FeRh2Pt9 (P4/mmm), Zn substituting for Fe, 1 in 4; GGA-PBEsol; DOS within ~0.4 eV of E_F: 1.299 states/eV per atom; spin polarisation near the Fermi level: -2.80 %; net spin magnetisation per cell: 13.72 μB; largest atomic spin magnetic moment: 3.269 μB
Mo3W3Ir4Ni2 (Imm2); GGA-PBEsol; DOS within ~0.4 eV of E_F: 0.779 states/eV per atom; mixing energy relative to Mo₃Ir₂Ni and W₃Ir₂Ni in the P6̄m2 structure: 0.132 meV per atom
Ta₄AlSi (No. 124), neutral Ta vacancy (VTa), simulation box of 24 atoms; WC; DOS within ~0.4 eV of E_F: 0.588 states/eV per atom
La₃ScCo₄Ge₂Si₂ (No. 107); r2SCAN+rVV10; DOS within ~0.4 eV of E_F: 0.550 states/eV per atom
LaSc3Al8 (P3m1), neutral La-on-Sc antisite (next to 12 Al, 3 La and 1 Sc), 36-atom cell; LDA; DOS within ~0.4 eV of E_F: 0.574 states/eV per atom
Ru2PtCuAl2 (P4/mmm), Zn substituting for Pt, 1 in 4; r²SCAN; DOS within ~0.4 eV of E_F: 0.743 states/eV per atom
Sc₄C₂SbTe (No. 187); HSE; DOS within ~0.4 eV of E_F: 0.245 states/eV per atom
CaMg₄Sn₃ (No. 123), substitutional Cd impurity at the Mg site (CdMg), Cd doping level: 25%; r2SCAN+SOC; DOS within ~0.4 eV of E_F: 0.242 states/eV per atom
WMo₂VSe₈ (No. 25), neutral W interstitial (Wᵢ), simulation box of 24 atoms; rVV10; DOS within ~0.4 eV of E_F: 0.330 states/eV per atom; spin polarisation near the Fermi level: 17.26 %; net spin magnetisation per cell: 3.946 μB; largest atomic spin magnetic moment: 1.714 μB
D0c Pt₃Al, substitutional Cu impurity at the Al site (CuAl), 1 in every 8 substituted; GGA-PBEsol; DOS within ~0.4 eV of E_F: 0.647 states/eV per atom
Hf₂TaPt₉ (No. 123), neutral Pt vacancy (VPt) (site 2 of 4), simulation box of 24 atoms; HSE; DOS within ~0.4 eV of E_F: 0.454 states/eV per atom
Rh7Sn (Fm-3m), Pb substituting for Sn, 1 in 4; r²SCAN; DOS within ~0.4 eV of E_F: 1.054 states/eV per atom